DFT results

compound	space group	method	remark	formation energy referenced to the Pnma phases of BiPTe and BiPS [meV atom⁻¹]
Bi4P4Te3S	Pm	DFT-HSE06	doubtful: it includes the strain energy of another functional's geometry	13.06